{"formula": "monoclinic Ga2Se3", "case": "-0.8% biaxial strain in the (001) plane", "xc": "PET-OMAD-S+D3(BJ) (machine-learned potential)", "E(ε) − E(0) [meV atom⁻¹]": 0.948, "mean in-plane stress (negative in compression) [GPa]": -0.831}
{"formula": "SiSn", "sg": "P63mc", "case": "-0.5% biaxial strain in the (0001) plane", "xc": "DFT-PBEsol", "E(ε) − E(0) [meV atom⁻¹]": 0.617, "mean in-plane stress (negative in compression) [GPa]": -0.740}
{"formula": "Na2LiTaS4", "sg": "P-42m", "case": "+1% uniaxial strain along [100]", "xc": "DFT-r2SCAN", "E(ε) − E(0) [meV atom⁻¹]": 0.279, "σ (uniaxial, tension positive) [GPa]": 0.245}
{"formula": "Ba2AlNbO6", "sg": "Fm-3m", "case": "+2% uniaxial strain along [111]", "xc": "DFT-r2SCAN", "E(ε) − E(0) [meV atom⁻¹]": 4.998, "σ (uniaxial, tension positive) [GPa]": 6.255}